Q: What does r2SCAN+rVV10 give for HfTaTe [P4/nmm, tetragonal]?
A: The total magnetic moment per atom is 0.00 Bohr magnetons per atom.

Task: estimate the r2SCAN meta-GGA result for Co7As [Fm-3m].
Answer: bulk modulus B 188 GPa